Calculated properties

Si dangling bond back-bonded to three C atoms near the interface of SiO₂ on the polar (0001) and (000-1) faces of 4H-SiC, 0.8 Å into the 4H-SiC from interface 1, the Si face, (0001), of 4H-SiC against SiO2, total charge -1, reaction: Si-H → bare Si + H in a nearby bond | r2SCAN (remark: one path at one site in one model; more than one step, with one saddle converged; only H's modes are counted; the same calculation in HSE06 missed its lab check) | zero-point correction to the forward barrier (with hydrogen): -0.088 eV | zero-point correction to the forward barrier (with deuterium): -0.062 eV | zero-point correction to the reverse barrier (with hydrogen): -0.077 eV | zero-point correction to the reverse barrier (with deuterium): -0.055 eV | zero-point correction to the reaction energy (with hydrogen): -0.010 eV | zero-point correction to the reaction energy (with deuterium): -0.007 eV
initially bare Ru(0001), then modified (added O: 11.9 per nm²), recoil ejection of RuO from the surface, kick along the outward normal to the group RuO as a whole with ligands that it shared with its neighbours, which has 9 Ru-Ru, 2 Ru-O and 2 O-Ru bonds to the surface and whose Ru lies 1.20 Å below the highest atom, 0.76 nm² cell at 0 K | PBEsol on r2SCAN geometries (remark: the same calculation in r2SCAN missed its lab check on differences between elements' cohesive energies) | frozen-atom removal energy (to take neutral RuO far away with every atom frozen): 11.43 eV
amorphous In2O3, O atom (bonded to 4 In; 2.90 Å from the defect) at interstitial H (charge -1; as a hydroxyl; nearest metals In at 2.6 Å, In at 2.7 Å, In at 2.7 Å, In at 2.7 Å and In at 2.9 Å) | r2SCAN (remark: not checked against measurements; a learned potential made the glass; it may ionize in a larger cell; metals trap two of the electrons, and in HSE06 such forms are almost never as stable as charge +1; without the cell's charged background, about 0.2 eV higher per unit of positive charge; with the core hole its sign may differ) | initial-state O 1s binding-energy shift (relative to its element's mean in the defect-free film): 0.30 eV | initial-state O 1s binding-energy shift (relative to the same atom without the defect): 0.07 eV
a-In-Ga-O (cation ratio In:Ga = 2:1), In atom (neighbours O at 1.99, 2.03, 2.07 and 2.22 Å; nearest metal Ga at 3.00 Å; 2.51 Å from the defect) at an O vacancy (charge +2; the missing O was bonded to 3 In; nearest metals In at 2.2 Å, In at 2.3 Å, In at 2.5 Å, In at 3.4 Å and In at 3.4 Å) | HSE06 on r2SCAN geometries (remark: such values missed their lab check, which had only other elements; a learned potential made the glass) | quadrupole coupling C_Q of ¹¹⁵In: 501 MHz | field-gradient asymmetry η: 0.36
reaction of H₃O⁺(aq) with the SiGe model cluster SiH₃-GeH₃ that hydrolyzes the Si–Ge bond, reactants plus 3 explicit H2O, etchant conc. 1 M, direct non-adduct route | B3LYP-D4/C-PCM (remark: this method missed its lab check; probably too high, as the hydronium must stay beside the bond; ωB97M-V's barriers for Ge and SiGe are far above those from measured etch rates) | Gibbs energy rise at 25 °C (between the two points that set ωB97M-V's barrier): 170.7 kJ/mol
zircon (ZrSiO₄), F_{O}-Al_{Si}, lowest-energy structure taken separately for each charge | HSEsol (remark: not checked against measurements) | transition level above valence band (0/-1): 6.29 eV | pressure coefficient of the transition level's height above the valence band (0/-1): 30 meV/GPa | pressure coefficient of the transition level's depth below the conduction band (0/-1): -5 meV/GPa
antiparallel bilayer of GaSe-type AlS on PtS₂ in AbC BaaB stacking, stacking sequence read from the bottom up, capital letters denote anions, lattice-matched by strain | rev-vdW-DF2 (remark: not checked against measurements) | energy relative to AbC AccA stacking: 3.59 meV per unit cell | interlayer spacing between the facing atomic planes: 3.042 Å | electrostatic potential step (vacuum above minus below): 164.0 mV | interlayer shear mode of rigid layers: 19.6 cm-1 | interlayer breathing mode of rigid layers: 36.0 cm-1
CH₃C(CH₂)N(a) → CH₂C(CH₂)N(a) + H(a) on the Al-terminated (100) face of NiAl | RPBE//rev-vdW-DF2 (remark: not checked against measurements) | reaction energy (each species adsorbed separately): -0.79 eV
NbN (P6̄m2), lithium diffusion by exchange with a vacancy, replacing niobium, with a niobium-site vacancy as its partner | RPBE on r2SCAN geometries (remark: not checked against measurements; activation energies built on it missed their lab check) | migration barrier (within the (001) plane): 1.98 eV | upper bound on the migration barrier (in all three dimensions): 3.67 eV | top of the highest hop in which the guest moves (above the lowest guest-vacancy pair): 0.40 eV
cassiterite (SnO₂), V_{O}-Ga_{Sn}, charge +2, spin 1/2, about Cs symmetry, nucleus: Sn with 6 O at 2.04 to 2.10 Å, 4.85 Å from the atom with the most spin, mean of 2 alike | PBEsol on HSE06 geometries (remark: the isotropic part lacks core polarization) | isotropic ¹¹⁹Sn hyperfine coupling a: 21.4 MHz | axial ¹¹⁹Sn hyperfine coupling b (A∥ = a + 2b): -0.21 MHz
a-Ga-Zn-O (cation ratio Ga:Zn = 5:1), Ga atom (bonded to 5 O; 3.49 Å from the defect) at an O vacancy holding one H (charge +1; as H on metal; the missing O was bonded to 3 Ga and 1 Zn; nearest metals Ga at 1.7 Å, Ga at 2.1 Å, Ga at 2.3 Å, Zn at 2.8 Å and Ga at 3.5 Å) | r2SCAN (remark: such values missed their lab check; a learned potential made the glass) | quadrupole coupling C_Q of ⁷¹Ga: -12.7 MHz | field-gradient asymmetry η: 0.41
SiC (P6₃mc), N substituting for Si at the C-core basal-plane 90° Shockley partial, 4H polytype, Burgers vector 1/3⟨1-100⟩, line along ⟨11-20⟩, glide plane (0001), core structure: glide set, with the double-period reconstruction, one defect per 12.3 Å of line | HSE06 on r2SCAN geometries (remark: the same calculation in r2SCAN missed its lab check in Si) | binding energy to the dislocation (positive if they attract, Fermi level at mid-gap, charge 0 at the core and +1 in the bulk): 1.72 eV | binding energy to the dislocation (positive if they attract, charge +1): 1.60 eV | binding energy to the dislocation (positive if they attract, charge 0): 1.98 eV | binding energy to the dislocation (positive if they attract, charge -1): 1.97 eV